First-principles data

When Cu2IrMg (P4/mmm) is calculated with r2SCAN meta-GGA, the mean density of states in a window of roughly ±0.2 eV centred on E_F is 0.511 states/eV per atom and the mean magnitude of the group velocity on the Fermi surface is 5.252 10⁵ m/s. When HfPdZnSi2 (I-4m2) is calculated with PET-OMat-S (machine-learned potential), the lowest optical phonon frequency at Γ (imaginary shown as negative) is 104.9 cm-1. When Co3IrGeSi3 (R3) is calculated with PBEsol+DMFT, the largest persistent d-electron local moment in the paramagnet is 0.087 Bohr magnetons, the largest instantaneous d-electron local moment is 1.333 Bohr magnetons and the effective mass enhancement is 1.282. We ran DFT (PBEsol) on Be3Zn2SeTe4 (R3m) and found that its unit-cell edge length a is 4.035 Å, its c-axis lattice parameter is 49.42 Å, its mass density is 5.343 g/cm³, its mean distance to the closest neighbouring atom is 2.405 Å, its minimum distance from Zn to its nearest neighbors is 2.464 Å and its maximum first-shell bond length around zinc is 2.622 Å. When rubidium hexafluorotantalate (Fm-3m) (+2% uniaxial strain along [001], other dimensions held) is calculated with r2SCAN+D3(BJ)-ATM, the elastic strain energy is 1.110 meV per atom and the uniaxial stress (tension positive) is 0.634 GPa. We ran TASK on YInAl2N4 (I-4) (+1.5% biaxial strain in the (001) plane) and found that its computed lowest direct bandgap is 3.175 eV. We ran PBEsol+DMFT on Fe2Al3 (P-3m1) (on the lattice of Fe2Ga3) and found that its largest persistent d-electron local moment in the paramagnet is 0.992 Bohr magnetons, its largest instantaneous d-electron local moment is 1.927 Bohr magnetons and its effective mass enhancement is 2.276. When LaScTa2O8 (C2) (-1% biaxial strain in the (100) plane) is calculated with r2SCAN+SOC, the volume per atom is 12.3 Å^3/atom. When Nb4Mn (I4/m) is calculated with r2SCAN meta-GGA, the mean density of states in a window of roughly ±0.2 eV centred on E_F is 0.875 states/eV per atom. We ran DFT (PBEsol) on TiCu2Ge (P4/mmm) and found that its lowest optical phonon frequency at Γ (imaginary shown as negative) is 126.2 cm-1, its ab-plane electron-phonon resistivity at 300 K is 20.68 μΩ cm, its c-axis electron-phonon resistivity at 300 K is 24.89 μΩ cm, its electron-phonon interaction constant lambda is 0.317 and its average distance an electron travels between collisions at 300 K is 5.811 nm. We ran HSE06 hybrid DFT on LiZrRuP (F-43m) and found that its computed lowest direct bandgap is 2.655 eV and its orientationally averaged effective hole mass (harmonic average) is 0.586 m_0. When LaAlB2O6 (R-3) is calculated with r2SCAN+D3(BJ)-ATM, the volume per atom is 10.5 Å^3/atom. When LiClF2 (P63/mmc) is calculated with DFT (PBEsol), the static dielectric constant κ is 16.3. We ran r2SCAN+rVV10 on iron(III) oxide (R-3c) and found that its net magnetic moment μ is 2.00 μB/atom. When it is measured, the saturation moment per atom is 0.002 μB (α (hematite), in a saturating field, along perpendicular to [111], weak ferromagnetic moment of canted antiferromagnet). We ran HSE06 hybrid DFT on WNi2Pd2 (Cm) and found that its K_0 is 234 GPa. We ran HSE06 hybrid DFT on TaV2SiC4 (P3m1) and found that its volume per atom is 11.6 Å^3/atom.